DFT results

| Crystal | Space group | Theory | Remark | Undoped Seebeck coefficient α at 300 K (scattering rate ∝ DOS) [μV K⁻¹] | Undoped Seebeck coefficient α at 600 K (scattering rate ∝ DOS) [μV K⁻¹] | Undoped Seebeck coefficient α at 900 K (scattering rate ∝ DOS) [μV K⁻¹] |
|---|---|---|---|---|---|---|
| LaAuSn | P63mc | r2SCAN + spin-orbit coupling | The undoped crystal's own electrons and holes change the coefficient by 10 μV/K or more up to 10²⁰ per cm³ at 300 K, up to 10²⁰ at 600 K and up to 10²⁰ at 900 K, and the second set's often at heavier doping and lower temperature too. Those values, of which some even have their sign reversed, hang on the overlap, and on giving electrons and holes the same relaxation time. r2SCAN can close a real gap | 57 | 23 | 29 |